Compound & Symmetry & Theory & Pr 5d PDOS per atom integrated over occupied states & Barycentre of the filled part of the Pr 5d band referenced to the Fermi energy [eV] & Ru 4d PDOS per atom integrated over occupied states & Barycentre of the filled part of the Ru 4d band referenced to the Fermi energy [eV] & Si 3p PDOS per atom integrated over occupied states & Barycentre of the filled part of the Si 3p band referenced to the Fermi energy [eV] \\
\hline
Pr1 Ru2 Si2 & I4/mmm & DFT-r2SCAN & 2.1 & -2.68 & 7.5 & -2.46 & 2.7 & -3.36 \\